Computed values

According to DFT (r2SCAN), Hg5ZnSe2Te4 (space group P3m1) has a lattice constant a of 4.503 Å, a lattice constant c of 22.08 Å, a density of 7.437 g/cm³ and a mean distance to the nearest neighbour of 2.712 Å.

At the DFT (r2SCAN) level, Ga2BN2P (space group Imm2) shows a lattice constant a of 3.207 Å, a lattice constant b of 9.318 Å, a lattice constant c of 4.673 Å, a density of 4.977 g/cm³, a mean distance to the nearest neighbour of 1.790 Å and a shortest distance from P to its first shell of neighbours of 1.988 Å.

At the hybrid DFT (HSE06) level, Na2CaHfTe4 (space group P2/m) shows a lattice constant a of 7.613 Å, a lattice constant b of 4.303 Å, a lattice constant c of 7.860 Å, a density of 5.249 g/cm³, a mean distance to the nearest neighbour of 3.021 Å and a β of the conventional cell of 107.8 °.

According to DFT (r2SCAN), RbLi2F3 (space group Immm) has a lattice constant a of 3.856 Å, a lattice constant b of 3.859 Å, a lattice constant c of 9.775 Å, a density of 3.570 g/cm³ and a mean distance to the nearest neighbour of 2.064 Å.